| compound | space group | system | method | result | experiment |
|---|---|---|---|---|---|
| Cd₃Zn₂S₄Se | No. 160 | - | AM05 | calculated smallest direct gap 0.777 eV | - |
| W₃Mo₃Ru₂ | No. 115 | - | HSE | formation energy 0.3 eV/atom | - |
| AuSn | No. 187 | - | GGA-PBEsol | elastic constant C13 78.85 GPa; elastic constant C33 103.1 GPa; elastic constant C44 1.01 GPa; Poisson's ratio (Hill average) 0.483 | AuSn (δ, P63/mmc): Poisson's ratio 0.3 (bulk specimen, resonance) |
| B19 TiPt | - | biaxially strained by +2% in the (001) plane | GGA-PBEsol | lowest optical phonon at the zone centre (negative if imaginary) 67.35 cm⁻¹ | - |
| YRhAgZn | F-43m | - | OFR2 | volume 18 Å³/atom | - |
| Ni₂Bi | No. 227 | - | HSE | lowest optical phonon at the zone centre (negative if imaginary) 73.97 cm⁻¹ | - |
| defect stannite ZnGa2Se4 | I-42m | - | LDA | volume 23 Å³/atom | - |
| Ag2TeI6 | R-3 | - | rVV10 | bulk modulus 21 GPa | - |